Simulation summary

We ran GFN1-xTB (tight binding) on indium gallium aluminum phosphide (InGa4AlP6) [Pmm2, #25] and found that its bulk modulus B is 72 GPa. We ran PBEsol on In5GaP2As4 [P4mm, #99] (at 1.5 GPa) and found that its mean density of states in a window of roughly ±0.4 eV centred on EF is 0.471 states/eV per atom. When the Y-Zn-Al compound YZn2Al [P6_3/mmc, #194] (on the lattice of YPd2Al) is calculated with BLYP, the calculated Eg is 0.00 eV. When MgCd3S3Se [Fmm2] is calculated with WC, the mean density of states in a window of roughly ±0.4 eV centred on EF is 0.175 states/eV per atom. We ran LDA on the Ni-Cu-Al compound NiCuAl4 [C2/m, #12] and found that its atomic volume is 13.2 Å³/atom. We ran PBEsol on MgY2HfO6 [R-3] and found that its ΘD (elastic) is 474.0 K. When strontium zirconium lead oxide (Sr2ZrPbO6) [Pmma, #51] is calculated with TPSSh, the calculated Eg is 2.99 eV. We ran PBEsol on nickel tin antimonide (Ni4Sn3Sb) [Cm, #8] and found that its formation enthalpy is -0.33 eV per atom. We ran PBEsol on ytterbium scandium rhodium telluride (YbScRh2Te2) [P-4m2, #115] (+0.5% biaxial strain in the (001) plane) and found that its atomic volume is 21.1 Å³/atom. When tantalum titanium silicide (TaTiSi) [P4/nmm, #129] is calculated with PBEsol+DMFT, the largest long-lived d-shell local moment in the paramagnetic state is 0.118 μB, the max. instantaneous d moment is 1.628 μB and the quasiparticle mass enhancement 1/Z is 1.119. When nickel silicide (Ni5Si) [P-62m, #189] (on the lattice of Cu5Si) is calculated with r2SCAN, the mean density of states in a window of roughly ±0.2 eV centred on EF is 1.441 states/eV per atom. We ran HISS on the Co-Cu-In compound CoCu2In4 [R-3m, #166] and found that its calculated Eg is 0.00 eV. When barium aluminum iron oxide (Ba2Al3FeO8) [P3, #143] is calculated with PBEsol, the highest spin moment of any atom is 3.614 μB. We ran PET-OMat-S (machine-learned potential) on Ga5Al3As8 [Cm] (at 4 GPa) and found that its atomic volume is 22.4 Å³/atom. We ran PET-MAD-S 1.6+D3(BJ) (machine-learned potential) on zirconium titanium tin selenide (Zr2TiSn2Se10) [P3m1, #156] (-0.8% uniaxial strain along [1-100]) and found that its E(ε) − E(0) is 0.478 meV/atom and its σ (uniaxial, tension positive) is -0.813 GPa. When ordered Ta0.5Nb0.5Mo7 [Cmmm, #65] is calculated with MACE-MPA-0 (machine-learned potential), the Hill-averaged shear modulus GH is 108.5 GPa, the isotropic Young's modulus in the Voigt–Reuss–Hill (VRH) scheme is 291.0 GPa, the polycrystalline Poisson's ratio ν (Hill average) is 0.341, the isotropic aggregate VP is 6.546 km/s, the speed of sound (shear waves, polycrystal) is 3.216 km/s and the ΘD (elastic) is 426.7 K. We ran CHGNet 0.3.0+D3(BJ) (machine-learned potential) on 1T-tin diselenide [P-3m1, #164] (-0.75% biaxial strain in the (10-10) plane) and found that its E(ε) − E(0) is 0.204 meV/atom and its mean in-plane stress σ∥ (positive = tensile) is -0.176 GPa. We ran r2SCAN on lithium hexafluorostannate [P321, #150] (+1% biaxial strain in the (10-10) plane) and found that its electron effective mass m* is 0.77 m₀. We ran PBEsol on indium gallium sulfide (InGaS3) [P6_1, #169] and found that its electron effective mass m* is 0.22 m₀. When MgAg2SiTeSe3 [Cm] (Cm order with 50% unlike pairs) is calculated with vdW-DF-C09 (remark: doubtful: it includes the strain energy of another functional's geometry), the relative energy vs. the Cm ordering with 67% heteroatomic pairs is 79.11 meV/atom. We ran HSE12s on scandium nickel aluminum oxide (Sc2NiAlO6) [R3, #146] and found that its calculated Eg is 0.00 eV. When molybdenum(III) oxide [R-3c, #167] (+2% uniaxial strain along [11-20]) is calculated with HSE06, the calculated Eg is 0.00 eV. We ran HSE06+D3 on C4H10 [P21/c] (-1.2% biaxial strain in the (001) plane) and found that its calculated Eg is 8.51 eV. We ran PBEsol on vanadium nickel silicide (VNi6Si) [P4/mmm, #123] and found that its lattice parameter a is 3.489 Å, its unit-cell parameter c is 6.949 Å, its mass density is 8.463 g/cm³ and its ⟨dNN⟩ is 2.461 Å. We ran rev-vdW-DF2 on Pt5SSe8Te [P3m1] (-1% biaxial strain in the (0001) plane) and found that its atomic volume is 20.6 Å³/atom. When pyrite-type GeN2 (+1% biaxial strain in the (001) plane, other dimensions held) is calculated with GW (G0W0@PBEsol), the calculated Eg is 3.46 eV. We ran SevenNet-l3i5 (machine-learned potential) on titanium phosphide (Ti3P) [I-4, #82] and found that its formation enthalpy is -0.90 eV per atom. When stannite Cu2HgSnSe4 [I-42m] (+2% biaxial strain in the (001) plane) is calculated with r2SCAN, the lattice parameter a is 5.985 Å, the unit-cell parameter c is 11.17 Å, the mass density is 6.328 g/cm³, the ⟨dNN⟩ is 2.487 Å, the shortest center-to-vertex distance in the Cu coordination polyhedron is 2.433 Å and the first-shell Cu bond distance (max.) is 2.433 Å. As measured, unstrained Cu2HgSnSe4 (stannite, I-42m) has a = 5.818, c = 11.48 Å (300 K) and a density of 6.531 g/cm³ (300 K, X-ray). We ran PBEsol on the Ca-Sr-Pd compound CaSr3Pd [I4mm, #107] and found that its atomic volume is 41.5 Å³/atom. When CaGa4O7 [C2/c] is calculated with r2SCAN, the lattice parameter a is 13.15 Å, the b is 9.147 Å, the unit-cell parameter c is 5.636 Å, the mass density is 4.367 g/cm³, the ⟨dNN⟩ is 1.873 Å and the lattice parameter β (conventional cell) is 104.8 deg. We ran HSE12s on MoPd6Au2 [C2/m] and found that its atomic volume is 15.4 Å³/atom. We ran r2SCAN+D3(BJ) on hafnium tantalum platinum sulfide (HfTa2Pt2S10) [C2/m, #12] and found that its atomic volume is 20.0 Å³/atom.